Computed values

Within LAK on r²SCAN geometries, an H atom (nearest O at 0.994 and 2.52 Å; its O has Ga at 1.86 Å (which has 5 O), In at 2.14 Å (5 O)) at interstitial H (charge 0; as a hydroxyl; nearest metals Ga at 2.1 Å, Ga at 2.4 Å, In at 2.7 Å, Ga at 2.7 Å and Ga at 3.3 Å) in amorphous In-Ga-O with In:Ga = 1:5 (remark: a learned potential made the glass; this form is never the stable one in HSE06) is found to have a site-projected s spin magnetisation (PAW sphere) of -0.004 electrons. Within r²SCAN, wurtzite AlN with Dy on 33.3% of the cation sites (stress-free, one quasi-random Al32Dy16N48 cell) (remark: the same calculation in r2SCAN+rVV10 missed its lab check) is found to have a piezoelectric coupling coefficient kt^2 of 11.4 %. A lattice vacancy in Cu (Fm-3m) was studied in r²SCAN (remark: this method missed its lab check on diffusion in compounds, but not in pure metals), where its defect formation energy, ΔEf equals 1.15 eV. an isolated neutral C–Ge atom pair (most stable electronic state found within the spin-unrestricted approach) was studied in scalar-relativistic r²SCAN, where its S² expectation value at an internuclear distance of 0.125 Å equals 0.00, its S² expectation value at an internuclear distance of 0.15 Å equals 0.00, its S² expectation value at an internuclear distance of 0.2 Å equals 0.00, its S² expectation value at an internuclear distance of 0.25 Å equals 0.00, its S² expectation value at an internuclear distance of 0.3 Å equals 0.00 and its S² expectation value at an internuclear distance of 0.35 Å equals 0.00. Within CCSD(T)//ωB97X-D3(BJ), the formation of the InHF⁺/Cl⁻ ion pair in electron collisions with free InHFCl molecules (remark: not checked against measurements) is found to have a reaction threshold energy from thermochemistry at 0 K of 8.08 eV. Within harmonic transition-state theory on optB88-vdW//rev-vdW-DF2, the reaction CH2CHCCH* → CH2CHCC* + H* on Al/Co-terminated CoAl(110) (remark: the same calculation in rev-vdW-DF2 missed its lab check on barriers) is found to have a log₁₀ of the forward rate constant kf (s⁻¹) at 200 °C of 5.2, a log₁₀ of the forward rate constant kf (s⁻¹) at 300 °C of 6.8, a log₁₀ of the forward rate constant kf (s⁻¹) at 400 °C of 7.9, a log10 kb (s⁻¹ per site, unit coverages) at 300 °C of 5.1 and a log10 of the reactive sticking coefficient at 300 °C of 0.0. SiCl2I* -> SiClI* + Cl* on PtSi(011) with Si termination, in the b < a < c setting was studied in harmonic transition-state theory on rev-vdW-DF2 (remark: this method missed its lab check on barriers), where its log₁₀ of the forward rate constant kf (s⁻¹) at 200 °C equals 9.3, its log₁₀ of the forward rate constant kf (s⁻¹) at 300 °C equals 9.9, its log₁₀ of the forward rate constant kf (s⁻¹) at 400 °C equals 10.3 and its log10 kb (s⁻¹ per site, unit coverages) at 300 °C equals 6.0. Within B3LYP-D4/C-PCM, the intermediate in the aqueous cleavage of the Si-N bond of Si(NH2)3-NHSiH3 (a cluster model of silicon nitride) by water (helped by NH3) (3 further explicit waters, etchant at 1 mol/L, associative path; at this point: adduct) is found to have a silicon–nitrogen separation along the bond to the leaving group of 1.770 Å, an internuclear separation R(Si–O) of the new bond of 1.859 Å and a ∠(new bond, bond to LG) of 89 degrees. Within r²SCAN, vacancy-assisted diffusion of substitutional sulfur on nitrogen sites in hexagonal GaN (path: the lowest for long-range travel within one plane, charge +2) (remark: the pair may not be bound; a rival form or path lies close; not checked against measurements) is found to have a lowest principal value of the elastic dipole difference, saddle point minus orientation-averaged ground state (positive = expansive) of -4.0 eV, a ΔP2 (ΔP1 ≤ ΔP2 ≤ ΔP3), principal values of the saddle-point elastic dipole minus the orientation-averaged ground-state dipole, positive = expansive of 0.1 eV and a largest eigenvalue of ΔPij = Pij(saddle) − ⟨Pij(ground state)⟩ averaged over orientations (positive for lattice expansion) of 13.4 eV. Within HSE06-D3(BJ)//r²SCAN+rVV10, the reaction AsH3(g) → AsH2* + H* (dissociative adsorption) at neighbouring atoms of two dimers in one row (bare Ge and bare Ge) on unpassivated, adsorbate-free Si(001) surface, 2×1 (2.36 nm² supercell) (remark: not checked against measurements; a state with two lone dangling bonds may have a lower, spin-polarized form) is found to have an energy of the product relative to the separated reactants of -1.78 eV. Within PBEsol, the band of the bend of OH bonded to three Zn (the higher in wavenumber of 2 such; one mode per cell) at the reacting site after the step O-H* + MoO2Cl2 → O-MoO2Cl* + HCl on hydroxylated w-ZnO(0001) with a bridging OH density of 5.6 nm⁻² (1.1 nm² surface cell) (remark: not checked against measurements; the slab has an unscreened polarization field; the product may have lower forms; rough, from few k-points) is found to have an infrared intensity per cell, sum of the two in-plane polarizations of 43 km/mol. Within r²SCAN, an extra In atom in porous OSG (SiCOH) with CH3:Si = 2:3 (q = +2, midgap Fermi level, mean over the most stable site in each supercell) (remark: not checked against measurements; the glass is a bond-switching model) is found to have an insertion energy relative to bulk In of 4.74 eV and a solution energy relative to a free indium atom of 2.35 eV. the N_O defect in a-In-Ga-O (In/Ga = 1/2) (in place of an O atom that was bonded to four Ga atoms at 1.88, 1.94, 2.03 and 2.07 Å) was studied in DD-PBE0 (remark: a learned potential made the glass; not checked against measurements, and a related check on crystals missed; a single hole may be bound too weakly; one site in one model), where its U_eff equals -0.45 eV. An ordered monolayer of the thiol C12H10S (R-SH → RS* + ½ H2, R = biphenyl-4-yl) on bare Au(111) (4.58 molecules per nm², 2 per cell) was studied in r²SCAN+rVV10 on rev-vdW-DF2 geometries (remark: this kind of calculation missed its lab check; without the metal adatoms that real thiolates bind; such changes were mostly too negative; without the herringbone reconstruction), where its work function difference (coated minus uncoated) equals -1.32 eV. the aqueous-phase reaction Si(C2H4NO2)2(OH)2 + H2O → Si(C2H4NO2)2(OH)3⁻ + H⁺ (ligand, in any protonation state: glycinate) was studied in r²SCAN-D4/SMD//B3LYP-D4 with no outer waters and a literature proton hydration energy (remark: the same calculation in ωB97M-V/SMD missed its lab check; the method's mean absolute error on like measurements is 4.0 log units), where its acid ionization constant (pK_a) at 25 °C equals 13.4. Within LDA on rescaled PBEsol geometries, the (320) face of RuAl (Pm-3m) (miscut from (110), not reconstructed, energetically preferred edge in PBEsol at the middle of the chemical potential range, most undercoordinated atom aluminum with 8 neighbors, 0.5 Al atoms per period above the bulk-plus-terrace count) (remark: not checked against measurements) is found to have a surface energy per unit area (chemical potentials midway between the pure elements' limits) of 2.40 J/m2. H_O (one H on an O site) in amorphous In-Ga-Zn oxide with In:Ga:Zn = 3:1:2 (mean over sites, EF = Ec, versus ½O2 and ½H2) was studied in HSE06 (remark: a learned potential made the glass; not checked against measurements), where its energy of formation for charge state +1 equals 2.74 eV. An O atom (neighbours Ga at 1.90 Å (which has 5 O), Zn at 2.16 Å (4 O), In at 2.16 Å (5 O), Zn at 2.17 Å (5 O); 2.49 Å from the defect) at an O vacancy (charge +2; the missing O was bonded to 3 In and 1 Ga; nearest metals In at 2.3 Å, In at 2.3 Å, Ga at 2.5 Å, In at 2.6 Å and In at 3.4 Å) in amorphous InGaZnO_x (In/Ga/Zn molar ratio 5/1/3) was studied in HSE06 ΔSCF on r²SCAN geometries (remark: not checked against measurements; a learned potential made the glass; without the cell's charged background, about 0.2 eV higher per unit of positive charge), where its XPS chemical shift ΔEb of the O 1s level relative to its mean in the defect-free film equals 0.24 eV. Within r²SCAN-D4//ωB97X-D3(BJ), the gas-phase dissociative electron attachment e⁻ + Zr(allyl)Cl3 → ZrCl3⁻ + allyl (remark: not checked against measurements; a ground state's spin is unsure) is found to have a reaction threshold energy from thermochemistry at 0 K of 1.29 eV. gaseous Zr(NEtMe)3 (name: tris(ethylmethylamido)zirconium) was studied in binary-encounter-Bethe (BEB) theory on Hartree-Fock orbitals with an ωB97M-V threshold (remark: not checked against measurements; Hartree-Fock's electronic state may differ from DFT's), where its total ionisation cross section σ_ion for 8 eV electrons equals 1.01 Å², its total ionisation cross section σ_ion for 10 eV electrons equals 1.95 Å², its total ionisation cross section σ_ion for 12 eV electrons equals 3.25 Å², its total ionisation cross section σ_ion for 15 eV electrons equals 6.30 Å², its total ionisation cross section σ_ion for 20 eV electrons equals 13.6 Å² and its total ionisation cross section σ_ion for 30 eV electrons equals 24.7 Å². Within r²SCAN, C on Si's site at the coherent twin boundary on (111) in SiC (F-43m) (a rotation twin, charge 0) is found to have a net atomic charge of C from Bader analysis, site nearest the fault plane of 0.08 e, a shortest interatomic distance from C at the site adjacent to the fault plane (closest site) of 1.68 Å, a Q_Bader(C), far from the fault of 0.08 e, a nearest-neighbor distance of C far from the fault of 1.676 Å and a V_rel (far from the fault) of -9.6 Å^3. An O atom (neighbours Ga at 1.82 Å (which has 4 O), Ga at 1.87 Å (3 O), In at 2.08 Å (5 O); 2.58 Å from the defect) at an O vacancy holding one H (charge -1; as H on metal; the missing O was bonded to 1 In and 2 Ga; nearest metals Ga at 1.6 Å, In at 1.6 Å, Ga at 2.2 Å, In at 3.1 Å and Ga at 3.6 Å) in amorphous InGaZnO4 generated with a cooling rate of 3 K/ps was studied in LAK ΔSCF on r²SCAN geometries (remark: not checked against measurements; a learned potential made the glass; metals trap two of the electrons, and in HSE06 such forms are almost never as stable as charge +1; without the cell's charged background, about 0.2 eV higher per unit of positive charge), where its XPS chemical shift ΔEb of the O 1s level relative to its mean in the defect-free film equals 0.07 eV. the reactant complex (RC) of the silylation RhCl(CO)2(g) + SiHCl3(g) → Rh(SiCl3)(CO)2(g) + HCl(g) (total electron spin 0) was studied in ωB97M-V//ωB97X-D3(BJ) (remark: not checked against measurements), where its enthalpy relative to the separated reactants at 298 K equals -63.8 kJ/mol. A substitutional barium impurity at the magnesium site in periclase (MgO) was studied in r²SCAN with HSE06 band edges + a polaron self-interaction correction (remark: the host's gap may be too narrow), where its (0/+1) level relative to the valence band maximum equals 1.25 eV and its (0/+1) level's depth below the conduction band minimum equals 5.29 eV.